A15 trichromium silicide, substitutional Ge on the Cr site, substitution level 1/24
functional: r2SCAN
substitutional energy: 1.97 eV

CuInTe2 (I-42d), Zn substituting for Cu, 1 in 8
functional: r2SCAN+D3(BJ)-ATM
substitutional energy: 0.29 eV

In5NAs4 (I-4), Pb substituting for In (next to 4 As), 1 in 20
functional: r2SCAN
remark: doubtful
substitutional energy: 1.17 eV

GaAl5PAs5 (Pmm2), Si substituting for P, 1 in 4
functional: PBEsol
substitutional energy: 2.03 eV

Ba₃Cu₄P₄ (P3̄m1), substitutional Zr on the Ba site (site 2 of 2), substitution level 1/9
functional: HSE06
substitutional energy: -0.78 eV

chalcopyrite zinc silicon phosphide, substitutional Br on the P site, substitution level 1/16
functional: optB86b-vdW
remark: doubtful: it includes the strain energy of another functional's geometry
substitutional energy: 1.69 eV

Ti3Nb2C4 (C2/m), Si substituting for C (next to 1 Nb and 5 Ti), 1 in 12
functional: HSE06
remark: doubtful: it includes the strain energy of another functional's geometry
substitutional energy: 3.37 eV

Sc2Rh5B2Si (P4/mbm), Ga substituting for B, 1 in 8
functional: PET-MAD-S 1.6 (machine-learned potential)
substitutional energy: 0.81 eV